Computed values

Calculations on the aqueous equilibrium [Cd(C2H3N3)(H2O)5]²⁺ + C2H3N3 ⇌ [Cd(C2H3N3)2(H2O)4]²⁺ + H2O (ligand, in any protonation state: 1,2,4-triazole) with ωB97M-V/SMD//B3LYP-D4 with no outer waters (remark: this method missed its lab check; the method's mean absolute error on like measurements is 9.3 log units) yield a log10 of the association constant at 25 °C of 0.1 and a standard Gibbs energy of reaction (Δ_rG°) at 25 °C of -0.6 kJ mol⁻¹.

With PBE0-D3(BJ)/SMD//B3LYP-D4 with no outer waters, we obtain for the aqueous complexation reaction [V(H2O)6]³⁺ + SO4²⁻ = [V(SO4)(H2O)5]⁺ + H2O (ligand, in any protonation state: sulfate) (remark: the same calculation in ωB97M-V/SMD missed its lab check; the method's mean absolute error on like measurements is 10.0 log units) a log10 of the association constant at 25 °C of 20.2.

Calculations on the aqueous equilibrium [Cu(H2O)6]²⁺ + C5H10NO2S⁻ ⇌ [Cu(C5H10NO2S)(H2O)3]⁺ + 3 H2O (ligand, in any protonation state: L-methioninate) with ωB97M-V/SMD//B3LYP-D4 with 12 explicit outer waters (remark: this method missed its lab check; the method's mean absolute error on like measurements is 2.5 log units) yield a log10 of the association constant at 25 °C of 12.3 and a standard Gibbs energy of reaction (Δ_rG°) at 25 °C of -69.9 kJ mol⁻¹.

With DLPNO-CCSD(T)/CBS//B3LYP-D4 plus ωB97M-V/SMD solvation with no outer waters, we obtain for [Pd(C3H4N2)(H2O)3]^2+ + C3H4N2 <=> [Pd(C3H4N2)2(H2O)2]^2+ + H2O (aqueous) (ligand, in any protonation state: imidazole) (remark: the same calculation in ωB97M-V/SMD missed its lab check; the method's mean absolute error on like measurements is 9.5 log units) a log10 of the association constant at 25 °C of 13.6.

Calculations on the aqueous equilibrium [Bi(NH3)3(H2O)5]³⁺ + NH3 ⇌ [Bi(NH3)4(H2O)4]³⁺ + H2O with ωB97M-V/SMD//B3LYP-D4 with no outer waters (remark: this method missed its lab check; the method's mean absolute error on like measurements is 9.3 log units) yield a log10 of the association constant at 25 °C of 3.5 and a standard Gibbs energy of reaction (Δ_rG°) at 25 °C of -19.9 kJ mol⁻¹.

With r²SCAN-D4/SMD//B3LYP-D4 with 12 explicit outer waters, we obtain for the equilibrium between [Pb(H2O)6]²⁺ + C10H12N2O8⁴⁻ and [Pb(C10H12N2O8)]²⁻ + 6 H2O in water (ligand, in any protonation state: ethylenediaminetetraacetate) (remark: the same calculation in ωB97M-V/SMD missed its lab check; the method's mean absolute error on like measurements is 2.9 log units) a log10 of the association constant at 25 °C of 31.9.

Calculations on [Cu(C6H5N3)(H2O)5]^2+ + C6H5N3 <=> [Cu(C6H5N3)2(H2O)4]^2+ + H2O (aqueous) (ligand, in any protonation state: benzotriazole) with r²SCAN-D4/SMD//B3LYP-D4 with no outer waters (remark: the same calculation in ωB97M-V/SMD missed its lab check; the method's mean absolute error on like measurements is 10.1 log units; a structure keeps a stray imaginary mode) yield a log10 of the association constant at 25 °C of 2.4.

With LC-ωPBE-D3(BJ)/SMD//B3LYP-D4 with no outer waters, we obtain for the aqueous complexation of [Sc(C3H2O4)(H2O)4]⁺ by C3H2O4²⁻ yielding [Sc(C3H2O4)2(H2O)2]⁻ + 2 H2O (ligand, in any protonation state: malonate) (remark: the same calculation in ωB97M-V/SMD missed its lab check; the method's mean absolute error on like measurements is 10.4 log units) a log10 of the association constant at 25 °C of 17.2.

With ωB97M-V/C-PCM//B3LYP-D4 with no outer waters, we obtain for the aqueous equilibrium [In(H2O)6]³⁺ + C5H8NO2⁻ ⇌ [In(C5H8NO2)(H2O)4]²⁺ + 2 H2O (ligand, in any protonation state: L-prolinate) (remark: the same calculation in ωB97M-V/SMD missed its lab check) a log10 of the association constant at 25 °C of 27.5.

Calculations on [Rh(NH3)4(H2O)2]³⁺(aq) + NH3(aq) ⇌ [Rh(NH3)5(H2O)]³⁺(aq) + H2O with r²SCAN-D4/SMD//B3LYP-D4 with 12 explicit outer waters (remark: the same calculation in ωB97M-V/SMD missed its lab check; the method's mean absolute error on like measurements is 2.9 log units) yield a log10 of the association constant at 25 °C of 8.3.

With PBE0-D3(BJ)/SMD//B3LYP-D4 with no outer waters, we obtain for the reaction [Co(C2H8N2)2(H2O)2]²⁺ + C2H8N2 ⇌ [Co(C2H8N2)3]²⁺ + 2 H2O in aqueous solution (ligand, in any protonation state: ethylenediamine) (remark: the same calculation in ωB97M-V/SMD missed its lab check; the method's mean absolute error on like measurements is 10.0 log units) a log10 of the association constant at 25 °C of 9.3.

With PBE0-D3(BJ)/SMD//B3LYP-D4 with 12 explicit outer waters, we obtain for the formation of [Ga(C6H12NO4)(H2O)2]²⁺ and 4 H2O from [Ga(H2O)6]³⁺ and C6H12NO4⁻ in aqueous solution (ligand, in any protonation state: bicinate) (remark: the same calculation in ωB97M-V/SMD missed its lab check; the method's mean absolute error on like measurements is 3.3 log units) a log10 of the association constant at 25 °C of 14.1.

Calculations on [Pt(C3H4N2)(H2O)3]^2+ + C3H4N2 <=> [Pt(C3H4N2)2(H2O)2]^2+ + H2O (aqueous) (ligand, in any protonation state: pyrazole) with ωB97M-V/SMD//B3LYP-D4 with 12 explicit outer waters (remark: this method missed its lab check; the method's mean absolute error on like measurements is 2.5 log units) yield a log10 of the association constant at 25 °C of 12.0 and a standard Gibbs energy of reaction (Δ_rG°) at 25 °C of -68.7 kJ mol⁻¹.

With ωB97M-V/SMD//B3LYP-D4 with no outer waters, we obtain for the reaction [Cr(H2O)6]³⁺ + C2H4O7P2⁴⁻ = [Cr(C2H5O7P2)(OH)(H2O)3]⁻ + 2 H2O in water (ligand, in any protonation state: 1-hydroxyethane-1,1-diphosphonate) (remark: this method missed its lab check; the method's mean absolute error on like measurements is 9.3 log units) a log10 of the association constant at 25 °C of 51.8 and a standard Gibbs energy of reaction (Δ_rG°) at 25 °C of -295.8 kJ mol⁻¹.

Calculations on aqueous [Fe(C6H4O2)2(H2O)2]⁻ + C6H4O2²⁻ ⇌ [Fe(C6H4O2)3]³⁻ + 2 H2O (ligand, in any protonation state: catecholate) with r²SCAN-D4/SMD//B3LYP-D4 with 12 explicit outer waters (remark: the same calculation in ωB97M-V/SMD missed its lab check; the method's mean absolute error on like measurements is 2.9 log units) yield a log10 of the association constant at 25 °C of 9.9.

Calculations on the aqueous complexation reaction [Ce(H2O)8]³⁺ + CO3²⁻ = [Ce(CO3)(H2O)7]⁺ + H2O (ligand, in any protonation state: carbonate) with ωB97M-V/C-PCM//B3LYP-D4 with no outer waters (remark: the same calculation in ωB97M-V/SMD missed its lab check) yield a log10 of the association constant at 25 °C of 34.6.